DFT results

| Formula | Symmetry | Functional | Density of states within about 0.4 eV of the Fermi level [states/eV per atom] |
|---|---|---|---|
| Zr6GaBi | Pm-3 | BEEF-vdW | 1.254 |
| La4YCu5 | P4/mmm | PBEsol | 0.994 |